DFT results

According to LAK, C49-titanium disilicide (remark: not checked against measurements) has a ballistic conductance per unit area across the (111) plane of 0.379 ×10¹⁵ S/m² and a direction-averaged specific Sharvin conductance of 0.332 ×10¹⁵ S/m².

According to LAK, orthorhombic Y₂Ir₃Ge₅ (space group Ibam) (r²SCAN geometry, c < a < b setting) has a ballistic conductance per unit area across the (001) plane of 0.245 ×10¹⁵ S/m², a ballistic conductance per unit area across the (100) plane of 0.222 ×10¹⁵ S/m², a ballistic conductance per unit area across the (010) plane of 0.250 ×10¹⁵ S/m², a ballistic conductance per unit area across the (110) plane of 0.247 ×10¹⁵ S/m², a ballistic conductance per unit area across the (101) plane of 0.240 ×10¹⁵ S/m² and a ballistic conductance per unit area across the (011) plane of 0.251 ×10¹⁵ S/m².

At the DFT (r2SCAN) level, tetragonal Sc₂Ni₂Sn (space group P4/mbm) (r2SCAN-relaxed structure) shows a ballistic conductance per unit area across the (001) plane of 0.767 ×10¹⁵ S/m², a ballistic conductance per unit area across the (100) plane of 0.440 ×10¹⁵ S/m², a ballistic conductance per unit area across the (110) plane of 0.419 ×10¹⁵ S/m², a ballistic conductance per unit area across the (101) plane of 0.761 ×10¹⁵ S/m² and a ballistic conductance per unit area across the (111) plane of 0.739 ×10¹⁵ S/m².

According to hybrid DFT (HSE06), cubic LiMgPdSn (space group F4̄3m) (r2SCAN-relaxed structure) has a ballistic conductance per unit area across the (001) plane of 0.610 ×10¹⁵ S/m², a ballistic conductance per unit area across the (110) plane of 0.613 ×10¹⁵ S/m² and a ballistic conductance per unit area across the (111) plane of 0.641 ×10¹⁵ S/m².

According to hybrid DFT (HSE06), orthorhombic ScNiB₄ (space group Pbam) (r²SCAN geometry, c < a < b setting) has a ballistic conductance per unit area across the (111) plane of 0.494 ×10¹⁵ S/m².

At the hybrid DFT (HSE06) level, epsilon-Au₃In (a < b setting) (remark: not checked against measurements) shows a ballistic conductance per unit area across the (111) plane of 0.804 ×10¹⁵ S/m² and a direction-averaged specific Sharvin conductance of 0.798 ×10¹⁵ S/m².

At the hybrid DFT (HSE06) level, orthorhombic Pd₂Zn (space group Pnma) (r²SCAN meta-GGA geometry, axes labelled c, a, b from longest to shortest) shows a ballistic conductance per unit area across the (001) plane of 0.420 ×10¹⁵ S/m², a ballistic conductance per unit area across the (100) plane of 0.443 ×10¹⁵ S/m², a ballistic conductance per unit area across the (010) plane of 0.289 ×10¹⁵ S/m², a ballistic conductance per unit area across the (110) plane of 0.390 ×10¹⁵ S/m², a ballistic conductance per unit area across the (101) plane of 0.455 ×10¹⁵ S/m² and a ballistic conductance per unit area across the (011) plane of 0.341 ×10¹⁵ S/m².

According to DFT (r2SCAN), orthorhombic NbNiSi (space group Pnma) (r²SCAN meta-GGA geometry, axes labelled c, a, b from longest to shortest) has a ballistic conductance per unit area across the (111) plane of 0.392 ×10¹⁵ S/m².